| Compound | Space group | Case | Method | Remark | Substitution energy E_sub [eV] |
|---|---|---|---|---|---|
| hexagonal LaBr3 | P63/m | substitutional Se impurity at the Br site, substitution level 1/18 | MACE-MPA-0+D3(BJ) (machine-learned potential) | - | 1.91 |
| tetragonal Co3ZnGa2 | P4/mmm | substitutional Al impurity at the Co site (next to 8 Ga), substitution level 1/12 | r2SCAN | doubtful: it includes the strain energy of another functional's geometry | 0.74 |
| stannite Cu2ZnSiTe4 | I-42m | In substituting for Si, 1 in 4 | MACE-MPA-0 (machine-learned potential) | - | -0.51 |
| monoclinic Sn3Ge5Si4 | Cm | substitutional C impurity at the Ge site (site 5 of 5), substitution level 1/15 | PBEsol | doubtful | 1.88 |
| monoclinic In2Ti2O7 | C2/m | substitutional H impurity at the O site (2-fold site), substitution level 1/21 | vdW-DF | doubtful: it includes the strain energy of another functional's geometry | 5.06 |
| tetragonal ordered Ba0.5Ca0.5FeO3 | P4/mmm | substitutional Sr impurity at the Ca site, substitution level 1/4 | r2SCAN | - | -0.20 |
| IrRhCoAl3 | P4mm | Pt substituting for Ir, 1 in 4 | optPBE-vdW | - | 0.25 |
| Mg3SSe2 | Cc | Cl substituting for S, 1 in 6 | PBEsol+D3(BJ) | doubtful: it includes the strain energy of another functional's geometry | 1.56 |
| rocksalt InP | - | substitutional Sc impurity at the In site, substitution level 1/16 | PET-OMat-S (machine-learned potential) | - | -2.32 |
| monoclinic Zn3BPO7 | Cm | substitutional S impurity at the O site (site 1 of 9), substitution level 1/28 | GAM | doubtful: it includes the strain energy of another functional's geometry | 2.94 |
| monoclinic InGa5Sb6 | P2 | substitutional Ti impurity at the Ga site (site 2 of 3), substitution level 1/10 | LDA | doubtful: it includes the strain energy of another functional's geometry | 1.20 |
| K2NiF4-type Ba2ZrO4 | - | substitutional Pt impurity at the Zr site, substitution level 1/5 | HSE06 | doubtful: it includes the strain energy of another functional's geometry | 8.71 |